When Mn3As [Cmcm] is calculated with r²SCAN, the largest atom-resolved magnetic moment is 4.00 μ_B, the magnetization is 0.00 T and the modulus of the electron spin polarization P(EF) is 0.00 %. When RbIrO3 [P63/mmc, hexagonal] is calculated with r²SCAN, the largest atom-resolved magnetic moment is 0.50 μ_B and the magnetization is 0.00 T. When CaNbF6 [R-3m, rhombohedral] is calculated with r²SCAN (remark: the magnetic order is undecided), the largest atom-resolved magnetic moment is 0.49 μ_B, the magnetization is 0.08 T and the E(lowest non-FM order) − E(FM) is 0.0 meV per magnetic atom. When Y6Ir2O [P21/c] is calculated with r²SCAN (remark: the magnetic order is undecided), the largest atom-resolved magnetic moment is 0.01 μ_B, the magnetization is 0.02 T and the modulus of the electron spin polarization P(EF) is 2 %. We ran r²SCAN on Na3PtO4 [P2/c, monoclinic] and found that its largest atom-resolved magnetic moment is 0.28 μ_B, its magnetization is 0.00 T and its E(lowest non-FM order) − E(FM) is -3 meV per magnetic atom. When VW4MnZn6Al12 [Pm] is calculated with vdW-DF-cx, the largest atom-resolved magnetic moment is 1.97 μ_B, the magnetization is 0.00 T, the modulus of the electron spin polarization P(EF) is 0.00 % and the E(lowest non-FM order) − E(FM) is -36 meV per magnetic atom. When Gd3ZnO [Pm-3m] is calculated with r²SCAN+rVV10, the largest atom-resolved magnetic moment is 7.03 μ_B, the magnetization is 0.00 T, the modulus of the electron spin polarization P(EF) is 0.00 % and the E(lowest non-FM order) − E(FM) is -15 meV per magnetic atom. We ran HSEsol on EuAg3MgIr3(SO4)8 [C2/m] (remark: the magnetic order is undecided) and found that its largest atom-resolved magnetic moment is 6.81 μ_B and its magnetization is 0.14 T. We ran r²SCAN+rVV10 on In31MoSe40S8 [P1] (remark: the magnetic order is undecided) and found that its largest atom-resolved magnetic moment is 1.97 μ_B, its magnetization is 0.02 T and its E(lowest non-FM order) − E(FM) is 0.0 meV per magnetic atom. We ran r²SCAN on Sc2HfFe5Co [R-3m, rhombohedral] and found that its largest atom-resolved magnetic moment is 2.61 μ_B, its magnetization is 0.94 T, its modulus of the electron spin polarization P(EF) is 5 % and its E(lowest non-FM order) − E(FM) is 55 meV per magnetic atom. We ran r²SCAN on VBe2C2 [P-3m1, trigonal] and found that its largest atom-resolved magnetic moment is 0.52 μ_B, its magnetization is 0.00 T, its modulus of the electron spin polarization P(EF) is 0.00 % and its E(lowest non-FM order) − E(FM) is -6 meV per magnetic atom. When BaLa12 [P-3, trigonal] is calculated with r²SCAN+rVV10, the largest atom-resolved magnetic moment is 0.19 μ_B, the magnetization is 0.00 T, the modulus of the electron spin polarization P(EF) is 1 % and the E(lowest non-FM order) − E(FM) is 31 meV per magnetic atom. We ran r²SCAN on Mn15FeV4N20 [P-4, tetragonal] and found that its largest atom-resolved magnetic moment is 3.49 μ_B, its magnetization is 0.34 T and its modulus of the electron spin polarization P(EF) is 97 %. We ran r²SCAN on Ti6AlGeN2 [Fm-3m] (remark: the magnetic order is undecided) and found that its largest atom-resolved magnetic moment is 0.37 μ_B, its magnetization is 0.00 T, its modulus of the electron spin polarization P(EF) is 0.00 % and its E(lowest non-FM order) − E(FM) is -4 meV per magnetic atom. We ran r²SCAN on pyrochlore Tl2Rh2O7 and found that its largest atom-resolved magnetic moment is 0.50 μ_B, its magnetization is 0.18 T, its modulus of the electron spin polarization P(EF) is 100 % and its E(lowest non-FM order) − E(FM) is 32 meV per magnetic atom. We ran r²SCAN on Y12Co4H [P1, triclinic] and found that its largest atom-resolved magnetic moment is 0.99 μ_B, its magnetization is 0.00 T and its modulus of the electron spin polarization P(EF) is 1 %. We ran r²SCAN on MnAsO4 [P21/c, monoclinic] and found that its largest atom-resolved magnetic moment is 3.24 μ_B, its magnetization is 0.00 T and its E(lowest non-FM order) − E(FM) is -1 meV per magnetic atom. We ran r²SCAN on BaCu2VO5 [P212121, orthorhombic] and found that its largest atom-resolved magnetic moment is 0.58 μ_B, its magnetization is 0.00 T and its E(lowest non-FM order) − E(FM) is -17 meV per magnetic atom. We ran r²SCAN on La47MgNi15C [Cm, monoclinic] (remark: the magnetic order is undecided) and found that its largest atom-resolved magnetic moment is 0.08 μ_B, its magnetization is 0.01 T and its modulus of the electron spin polarization P(EF) is 2 %. We ran r²SCAN+U on Ti5O6 [Cc, monoclinic] (remark: the magnetic order is undecided) and found that its largest atom-resolved magnetic moment is 1.03 μ_B and its magnetization is 0.20 T. When YFe11Al [P4/nmm, tetragonal] is calculated with r²SCAN, the largest atom-resolved magnetic moment is 2.85 μ_B, the magnetization is 1.91 T, the modulus of the electron spin polarization P(EF) is 47 % and the E(lowest non-FM order) − E(FM) is 46 meV per magnetic atom. We ran r²SCAN+U on LiMg5NiScO8 [P4/mmm] and found that its largest atom-resolved magnetic moment is 1.66 μ_B, its magnetization is 0.00 T and its E(lowest non-FM order) − E(FM) is -92 meV per magnetic atom. We ran r²SCAN+U on Mg2HfV2O6 [Pnma, orthorhombic] and found that its largest atom-resolved magnetic moment is 2.12 μ_B, its magnetization is 0.00 T and its E(lowest non-FM order) − E(FM) is -188.9 meV per magnetic atom. We ran r²SCAN on NiFeTi3Mo17S39 [P1, triclinic] (remark: the magnetic order is undecided) and found that its largest atom-resolved magnetic moment is 3.35 μ_B, its modulus of the electron spin polarization P(EF) is 4 % and its E(lowest non-FM order) − E(FM) is 1 meV per magnetic atom.